triclinic VO₂ (space group P1̄) | DFT (LDA) | net magnetic moment μ: 0.3 μ_B/atom